gas-phase reaction TaCl4(StBu) → TaCl4 + StBu by a collision-limit estimate on r2SCAN-D4//PBE0-D3(BJ) (remark: not checked against measurements) → log10 of the upper limit to the high-pressure-limit rate constant (s⁻¹) at 200 °C -9.5, log10 of the upper limit to the high-pressure-limit rate constant (s⁻¹) at 300 °C -4.4, log10 of the upper limit to the high-pressure-limit rate constant (s⁻¹) at 400 °C -0.9
gas-phase reaction Fe(hfac)2 → Fe(hfac) + hfac, hfac: hexafluoroacetylacetonato by a collision-limit estimate on PBE0-D3(BJ) (remark: not checked against measurements; a ground state's spin is unsure) → log10 of the upper limit to the high-pressure-limit rate constant (s⁻¹) at 200 °C -33.3, log10 of the upper limit to the high-pressure-limit rate constant (s⁻¹) at 300 °C -23.7, log10 of the upper limit to the high-pressure-limit rate constant (s⁻¹) at 400 °C -16.9
the gas-phase reaction SiF(NMe2)3 → SiF(NMe2)2 + NMe2 by a collision-limit estimate on ωB97M-V//PBE0-D3(BJ) (remark: not checked against measurements) → log10 of the upper limit to the high-pressure-limit rate constant (s⁻¹) at 200 °C -27.1, log10 of the upper limit to the high-pressure-limit rate constant (s⁻¹) at 300 °C -18.8, log10 of the upper limit to the high-pressure-limit rate constant (s⁻¹) at 400 °C -13.0
gas-phase reaction ZnHMe → ZnH + Me by a collision-limit estimate on CCSD(T)//PBE0-D3(BJ) (remark: not checked against measurements) → log10 of the upper limit to the high-pressure-limit rate constant (s⁻¹) at 200 °C -17.9, log10 of the upper limit to the high-pressure-limit rate constant (s⁻¹) at 300 °C -11.7, log10 of the upper limit to the high-pressure-limit rate constant (s⁻¹) at 400 °C -7.4
gas-phase reaction [In(OH)]2 → 2 In(OH) by a collision-limit estimate on ωB97M-V//PBE0-D3(BJ) (remark: not checked against measurements) → log10 of the upper limit to the high-pressure-limit rate constant (s⁻¹) at 200 °C 1.0, log10 of the upper limit to the high-pressure-limit rate constant (s⁻¹) at 300 °C 3.9, log10 of the upper limit to the high-pressure-limit rate constant (s⁻¹) at 400 °C 5.9
gas-phase reaction NbF4(SH) → NbF4 + SH by a collision-limit estimate on CCSD(T)//PBE0-D3(BJ) (remark: not checked against measurements) → log10 of the upper limit to the high-pressure-limit rate constant (s⁻¹) at 200 °C -11.6, log10 of the upper limit to the high-pressure-limit rate constant (s⁻¹) at 300 °C -6.5, log10 of the upper limit to the high-pressure-limit rate constant (s⁻¹) at 400 °C -2.9
gas-phase reaction TiMeCl3 → TiMeCl2 + Cl by a collision-limit estimate on ωB97M-V//PBE0-D3(BJ) (remark: not checked against measurements) → log10 of the upper limit to the high-pressure-limit rate constant (s⁻¹) at 200 °C -25.7, log10 of the upper limit to the high-pressure-limit rate constant (s⁻¹) at 300 °C -18.2, log10 of the upper limit to the high-pressure-limit rate constant (s⁻¹) at 400 °C -13.0
gas-phase reaction AlH2Br → AlH2 + Br by a collision-limit estimate on CCSD(T)//PBE0-D3(BJ) (remark: not checked against measurements) → log10 of the upper limit to the high-pressure-limit rate constant (s⁻¹) at 200 °C -31.3, log10 of the upper limit to the high-pressure-limit rate constant (s⁻¹) at 300 °C -23.0, log10 of the upper limit to the high-pressure-limit rate constant (s⁻¹) at 400 °C -17.2
gas-phase reaction [AlMe2(SH)]2 → 2 AlMe2(SH) by a collision-limit estimate on r2SCAN-D4//PBE0-D3(BJ) (remark: not checked against measurements) → log10 of the upper limit to the high-pressure-limit rate constant (s⁻¹) at 200 °C 2.8, log10 of the upper limit to the high-pressure-limit rate constant (s⁻¹) at 300 °C 5.8, log10 of the upper limit to the high-pressure-limit rate constant (s⁻¹) at 400 °C 7.9
gas-phase reaction SnH2Br2 → SnHBr2 + H by a collision-limit estimate on ωB97M-V//PBE0-D3(BJ) (remark: not checked against measurements) → log10 of the upper limit to the high-pressure-limit rate constant (s⁻¹) at 200 °C -15.5, log10 of the upper limit to the high-pressure-limit rate constant (s⁻¹) at 300 °C -9.9, log10 of the upper limit to the high-pressure-limit rate constant (s⁻¹) at 400 °C -5.9
gas-phase reaction ZrCl3(NEtMe) → ZrCl3 + NEtMe by a collision-limit estimate on r2SCAN-D4//PBE0-D3(BJ) (remark: not checked against measurements) → log10 of the upper limit to the high-pressure-limit rate constant (s⁻¹) at 200 °C -20.4, log10 of the upper limit to the high-pressure-limit rate constant (s⁻¹) at 300 °C -13.5, log10 of the upper limit to the high-pressure-limit rate constant (s⁻¹) at 400 °C -8.7
gas-phase reaction CoCp(chd) → Co(chd) + Cp, chd: 1,3-cyclohexadiene by a collision-limit estimate on CCSD(T)//PBE0-D3(BJ) (remark: not checked against measurements; a ground state's spin is unsure; a large T1 diagnostic) → log10 of the upper limit to the high-pressure-limit rate constant (s⁻¹) at 200 °C -34.1, log10 of the upper limit to the high-pressure-limit rate constant (s⁻¹) at 300 °C -24.5, log10 of the upper limit to the high-pressure-limit rate constant (s⁻¹) at 400 °C -17.7
gas-phase reaction BeMe2 → BeMe + Me by a collision-limit estimate on ωB97M(2)//PBE0-D3(BJ) (remark: not checked against measurements) → log10 of the upper limit to the high-pressure-limit rate constant (s⁻¹) at 200 °C -25.4, log10 of the upper limit to the high-pressure-limit rate constant (s⁻¹) at 300 °C -17.9, log10 of the upper limit to the high-pressure-limit rate constant (s⁻¹) at 400 °C -12.6
the gas-phase reaction Ni(CO)3(NH3) → Ni(CO)3 + NH3 by a collision-limit estimate on ωB97M(2)//PBE0-D3(BJ) (remark: not checked against measurements) → log10 of the upper limit to the high-pressure-limit rate constant (s⁻¹) at 200 °C 5.9, log10 of the upper limit to the high-pressure-limit rate constant (s⁻¹) at 300 °C 7.8, log10 of the upper limit to the high-pressure-limit rate constant (s⁻¹) at 400 °C 9.2
gas-phase reaction SiCl(OH)3 → Si(OH)3 + Cl by a collision-limit estimate on ωB97M-V//PBE0-D3(BJ) (remark: not checked against measurements) → log10 of the upper limit to the high-pressure-limit rate constant (s⁻¹) at 200 °C -38.3, log10 of the upper limit to the high-pressure-limit rate constant (s⁻¹) at 300 °C -28.6, log10 of the upper limit to the high-pressure-limit rate constant (s⁻¹) at 400 °C -21.8
gas-phase reaction Zr(NH2)(NMe2)3 → Zr(NMe2)3 + NH2 by a collision-limit estimate on PBE0-D3(BJ) (remark: not checked against measurements) → log10 of the upper limit to the high-pressure-limit rate constant (s⁻¹) at 200 °C -27.2, log10 of the upper limit to the high-pressure-limit rate constant (s⁻¹) at 300 °C -19.4, log10 of the upper limit to the high-pressure-limit rate constant (s⁻¹) at 400 °C -14.0
gas-phase reaction Al(iPr-fmd)3 → Al(iPr-fmd)2 + iPr-fmd, iPr-fmd: N,N'-diisopropylformamidinato by a collision-limit estimate on PBE0-D3(BJ) (remark: not checked against measurements) → log10 of the upper limit to the high-pressure-limit rate constant (s⁻¹) at 200 °C -27.0, log10 of the upper limit to the high-pressure-limit rate constant (s⁻¹) at 300 °C -18.3, log10 of the upper limit to the high-pressure-limit rate constant (s⁻¹) at 400 °C -12.2
gas-phase reaction SnMe(NH2)3 → SnMe(NH2)2 + NH2 by a collision-limit estimate on r2SCAN-D4//PBE0-D3(BJ) (remark: not checked against measurements) → log10 of the upper limit to the high-pressure-limit rate constant (s⁻¹) at 200 °C -12.3, log10 of the upper limit to the high-pressure-limit rate constant (s⁻¹) at 300 °C -6.9, log10 of the upper limit to the high-pressure-limit rate constant (s⁻¹) at 400 °C -3.2
gas-phase reaction InH2(NCO) → InH2 + NCO by a collision-limit estimate on r2SCAN-D4//PBE0-D3(BJ) (remark: not checked against measurements) → log10 of the upper limit to the high-pressure-limit rate constant (s⁻¹) at 200 °C -24.6, log10 of the upper limit to the high-pressure-limit rate constant (s⁻¹) at 300 °C -17.2, log10 of the upper limit to the high-pressure-limit rate constant (s⁻¹) at 400 °C -12.1
the gas-phase reaction InCl2(hfac) → InCl2 + hfac, hfac: hexafluoroacetylacetonato by a collision-limit estimate on PBE0-D3(BJ) (remark: not checked against measurements) → log10 of the upper limit to the high-pressure-limit rate constant (s⁻¹) at 200 °C -18.2, log10 of the upper limit to the high-pressure-limit rate constant (s⁻¹) at 300 °C -11.3, log10 of the upper limit to the high-pressure-limit rate constant (s⁻¹) at 400 °C -6.5
gas-phase reaction SnCpCl3 → SnCl3 + Cp by a collision-limit estimate on PBE0-D3(BJ) (remark: not checked against measurements) → log10 of the upper limit to the high-pressure-limit rate constant (s⁻¹) at 200 °C -3.4, log10 of the upper limit to the high-pressure-limit rate constant (s⁻¹) at 300 °C 0.6, log10 of the upper limit to the high-pressure-limit rate constant (s⁻¹) at 400 °C 3.5
the gas-phase reaction Ta(allyl)Cl4 → TaCl4 + allyl by a collision-limit estimate on ωB97M(2)//PBE0-D3(BJ) (remark: not checked against measurements) → log10 of the upper limit to the high-pressure-limit rate constant (s⁻¹) at 200 °C -2.1, log10 of the upper limit to the high-pressure-limit rate constant (s⁻¹) at 300 °C 1.6, log10 of the upper limit to the high-pressure-limit rate constant (s⁻¹) at 400 °C 4.1
gas-phase reaction TiCp2(NEtMe)2 → TiCp2(NEtMe) + NEtMe by a collision-limit estimate on PBE0-D3(BJ) (remark: not checked against measurements) → log10 of the upper limit to the high-pressure-limit rate constant (s⁻¹) at 200 °C 3.3, log10 of the upper limit to the high-pressure-limit rate constant (s⁻¹) at 300 °C 6.4, log10 of the upper limit to the high-pressure-limit rate constant (s⁻¹) at 400 °C 8.6
gas-phase reaction [InH2(SH)]2 → 2 InH2(SH) by a collision-limit estimate on PBE0-D3(BJ) (remark: not checked against measurements) → log10 of the upper limit to the high-pressure-limit rate constant (s⁻¹) at 200 °C 3.3, log10 of the upper limit to the high-pressure-limit rate constant (s⁻¹) at 300 °C 6.0, log10 of the upper limit to the high-pressure-limit rate constant (s⁻¹) at 400 °C 7.9